Simulation summary

We ran DFT-r2SCAN on monoclinic PbMgSe2 (space group C2/m, no. 12) and found that its volume is 25.1 A^3/atom.
We ran DFT-PBEsol on monoclinic PbLaFeSnO6 (space group Pc, no. 7) (remark: not the ground state; doubtful) and found that its harmonic mean of the directional hole effective masses is 2.053 mₑ.
We ran OFR2 on cubic HfPo (space group Fm-3m, no. 225) and found that its ΔEf is 0.26 eV per atom.
When hexagonal TiZnAl (space group P63/mmc, no. 194) is calculated with HSE12s, the calculated energy band gap is 0.00 eV.
We ran DFT-r2SCAN on hexagonal Ti3Co3GeSi2 (space group P-6, no. 174) (uniaxially strained by +3% along [0001], zero transverse strain) and found that its N(E) within ~0.2 eV of EF is 0.638 states/eV per atom, its E_strained − E_unstrained is 10.42 meV/atom and its uniaxial stress σ (positive in tension) is 8.724 GPa.
When KIrS2 (space group P-3m1) is calculated with DFT-HSE06, the calculated energy band gap is 2.39 eV.
We ran DFT (LDA) on inverse perovskite Sr3SnO ((001) in-plane biaxial strain of -3%) and found that its E_strained − E_unstrained is 19.07 meV/atom and its average in-plane stress (tensile positive) is -4.317 GPa.
When triclinic C6H6N2O2Se (space group P-1, no. 2) is calculated with rVV10, the harmonic mean of the directional hole effective masses is 2.732 mₑ, the shear modulus (VRH average) is 7.76 GPa, the aggregate Young's modulus Y (VRH) is 19.90 GPa and the Poisson's ratio νH in the Hill approximation is 0.283.
When orthorhombic CoPt2Ni3GeSi5 (space group Pmm2, no. 25) is calculated with DFT-PBEsol, the ΔEf is -0.50 eV per atom.
We ran DFT-HSE06 on Sn7S2Se2Te3 (space group C2/m) and found that its calculated energy band gap is 0.00 eV.
When trigonal NaFeO6I (space group P312, no. 149) (P = 5 GPa) is calculated with DFT-HSE06, the net magnetic moment μ is 0.22 μB per atom.
When trigonal Ir3AgCu2 (space group P3m1, no. 156) ((10-10) in-plane biaxial strain of +0.5%) is calculated with DFT-PBEsol, the N(E) within ~0.2 eV of EF is 0.829 states/eV per atom, the E_strained − E_unstrained is 0.816 meV/atom and the average in-plane stress (tensile positive) is 2.093 GPa.